Simulation summary

PET-MAD-S 1.6 (machine-learned potential) predicts that the AuCuIn8(010) surface [#21] (11.9 Å film) has a surface energy per unit area of 0.5 J m-2.
EAM (force field) gives the (010) surface of Fe2Ni3Al5 [C2/m] (4.0 Å film) a surface energy per unit area of 1.2 J m-2.